Simulation summary

MoPt2-type VPt2 in Immm by B3LYP (remark: in its own antiferromagnetic order) => net magnetic moment μ 0.00 μB/atom
cubic thallium manganese chloride by PBE0 (remark: in its own antiferromagnetic order) => net magnetic moment μ 0.00 μB/atom